DFT results

Q: What does r²SCAN give for La2Ir3NiAs4 (space group P-4m2)?
A: The average volume per atom is 18.5 Å^3/atom.

Task: estimate the HSE06+D3(BJ) result for trigonal PdTeSe (space group #156) (m/n superlattice, m = 1, n = 1).
Answer: calculated energy band gap 0.00 eV